1. Ti$_{4}$GaSn (#187), +1% biaxial strain in the (0001) plane, other dimensions held: AM05 DOS near E$_{F}$ (about ±0.2 eV) 1.084 states/eV per atom
2. Nb$_{2}$Ir$_{5}$Al (#47): DFT (r2SCAN) DOS near E$_{F}$ (about ±0.2 eV) 0.336 states/eV per atom
3. Co3Pt (I4/mmm), -3% uniaxial strain along [001]: BEEF-vdW DOS near E$_{F}$ (about ±0.2 eV) 1.067 states/eV per atom, DOS spin polarization near E$_{F}$ -74.94 %, maximum atom-resolved spin moment 1.763 μB
4. L12 Cu3Ag (Pm-3m): optB86b-vdW DOS near E$_{F}$ (about ±0.2 eV) 0.308 states/eV per atom, G$_{Hill}$ 45.58 GPa, modulus of elasticity (Hill average) 122.9 GPa, elastic stiffness coefficient c$_{11}$ 167.8 GPa, elastic stiffness coefficient c$_{12}$ 118.9 GPa, elastic stiffness coefficient c$_{44}$ 69.10 GPa
5. TaTi$_{2}$SiC$_{4}$ (#156): vdW-DF3-opt2 DOS near E$_{F}$ (about ±0.2 eV) 0.295 states/eV per atom
6. Ag$_{7}$Sn (#69): hybrid DFT (HSE06) DOS near E$_{F}$ (about ±0.2 eV) 0.235 states/eV per atom
7. Ca$_{6}$In$_{2}$O (#225), +1% biaxial strain in the (110) plane: hybrid DFT (HSE06) DOS near E$_{F}$ (about ±0.2 eV) 0.884 states/eV per atom, total energy per atom referenced to zero strain 1.291 meV/atom, mean biaxial stress (tension positive) 0.732 GPa
8. CsRbIrCl$_{4}$Br$_{2}$ (#119): PBEsol+SOC (remark: doubtful: the average over energy may be far from the value at the Fermi level itself, and can even change the other way) DOS near E$_{F}$ (about ±0.2 eV) 0.466 states/eV per atom